First-principles data

## monoclinic HfO2 [P21/c], Ba on Hf's site next to interstitial H, charge 0, spin 1/2, about C1 symmetry, nucleus: O with 3 Hf at 2.00 to 2.88 Å, 1 O at 2.04 Å and 1 Ba at 2.44 Å, 2.04 Å from the atom with the most spin
r2SCAN on HSE06 geometries results
remark: this charge is never the stable one; in a test radical the isotropic part was over 25% off the all-electron value
isotropic ¹⁷O hyperfine coupling a: -85.8 MHz
axial ¹⁷O hyperfine coupling b (A∥ = a + 2b): -70.3 MHz

## α-Al2O3, complex formed by calcium on the aluminum site and nitrogen on the oxygen site, charge -1, spin 1/2, about C1 symmetry, nucleus: O with 3 Al at 1.81 to 1.93 Å and 1 Ca at 2.29 Å, 2.72 Å from the atom with the most spin
HSE06 hybrid DFT results
isotropic ¹⁷O hyperfine coupling a: -4.03 MHz
axial ¹⁷O hyperfine coupling b (A∥ = a + 2b): -2.13 MHz
quadrupole coupling eQVzz/h of ¹⁷O: 3.31 MHz
field-gradient asymmetry η: 0.62
net spin on the atom (in its Voronoi cell): 0.011 electrons
net s spin on the atom (in its PAW sphere): 0.001 electrons

## monoclinic ZrO2 [P2_1/c, no. 14], cobalt on the zirconium site, charge 0, spin 5/2, about C1 symmetry, nucleus: O with 3 Zr at 2.13 to 2.30 Å and 1 Co at 2.15 Å, 2.15 Å from the atom with the most spin
PBEsol on HSE06 geometries results
isotropic ¹⁷O hyperfine coupling a: -8.31 MHz
axial ¹⁷O hyperfine coupling b (A∥ = a + 2b): -2.79 MHz
quadrupole coupling eQVzz/h of ¹⁷O: -1.67 MHz
net spin on the atom (in its Voronoi cell): 0.122 electrons

## ordered Hf0.5Zr0.5O2 [Pc, no. 7], complex formed by lanthanum on the hafnium site and tungsten on the hafnium site, polar orthorhombic phase, Hf and Zr in alternate (001) planes, charge -2, spin 3/2, about C1 symmetry, nucleus: O with 1 Hf at 2.01 Å and 2 Zr at 2.02 to 2.15 Å, 2.91 Å from the atom with the most spin
r2SCAN on HSE06 geometries results
remark: in a test radical the isotropic part was over 25% off the all-electron value
isotropic ¹⁷O hyperfine coupling a: -7.12 MHz
axial ¹⁷O hyperfine coupling b (A∥ = a + 2b): -0.80 MHz